DFT (r2SCAN) gives an ordered alloy with Os on 1 of 16 Mo sites in Mo (Im-3m) (neutral Mo15Os cell of symmetry Pm-3m, in tension along [100], other stresses relaxed) a separation of the neighboring molybdenum atoms pulled apart most under tensile loading to 0% strain of 3.160 angstrom, a separation of the neighboring molybdenum atoms pulled apart most under tensile loading to 1% strain of 3.192 angstrom, a separation of the neighboring molybdenum atoms pulled apart most under tensile loading to 2.5% strain of 3.240 angstrom, a separation of the neighboring molybdenum atoms pulled apart most under tensile loading to 5% strain of 3.321 angstrom, a separation of the neighboring molybdenum atoms pulled apart most under tensile loading to 7.5% strain of 3.404 angstrom and a separation of the neighboring molybdenum atoms pulled apart most under tensile loading to 10% strain of 3.490 angstrom.